Computed values

formula	symmetry	theory	remark	result
Ra2Zr6N9	P-31m	r2SCAN meta-GGA	-	shear modulus μ 84 GPa; Young's modulus E 212 GPa
NiIr	I4₁/amd, tetragonal	r2SCAN meta-GGA	the magnetic order is undecided	net magnetic moment μ 0.00 Bohr magnetons per atom